crystal; symmetry; theory; result; lab value
cubic copper(I) arsenide; -; DFT (r2SCAN); "mass density 8.05 g/cm³; cohesive energy per atom 3.63 eV/atom; N(E_F) 0.196 per eV per atom"; density 8 g/cm³ (cubic)
Cu₄SiZn₃; R-3m; DFT (r2SCAN); heat of formation -0.04 eV/atom; -